{"compound": "Co2NbS3", "space_group": "P21/m", "method": "r2SCAN+rVV10", "bulk interlayer spacing [Å]": 5.75, "shortest interatomic distance between layers [Å]": 3.52}
{"compound": "hexagonal RuScSi (10-10)", "space_group": "P-62m", "system": "terminated by Sc over Si", "method": "r²SCAN", "work function Φ [eV]": 3.94}
{"compound": "rhombohedral ordered Ga0.5Al0.5BO3 (01-12)", "space_group": "R-3", "system": "terminated by half a plane of O over half a plane of B2O2, half a plane of O and GaAl, from the bulk band edges", "method": "r²SCAN", "CBM depth below vacuum [eV]": 2.99}
{"compound": "(Ba0.65Sr0.35)2CuO3", "space_group": "Immm", "system": "disordered solid solution", "method": "r²SCAN", "formation energy [eV/atom]": -2.22}
{"compound": "monoclinic Br2I4NiTl2", "space_group": "C2/m", "method": "r2SCAN+U+rVV10", "magnitude of ms(Ni) with SOC [μB]": 1.53}
{"compound": "MgAl2TeSe3", "space_group": "P1", "system": "(001) surface, ending in half a plane of Al over Te, from the bulk band edges", "method": "HSE06", "IP [eV]": 6.68}
{"compound": "monoclinic C6NbTi5", "space_group": "C2/m", "system": "neutral vacant titanium site (Va_Ti), Wyckoff 2a, (x, y, z) = (0, 0, 0), Ti-rich chemical potentials", "method": "r²SCAN", "formation energy [eV]": 6.97}
{"compound": "D019 GaTi3 (0001)", "space_group": "P63/mmc", "system": "terminated by GaTi3 over GaTi3", "method": "r²SCAN", "surface energy σ [J m-2]": 2.10}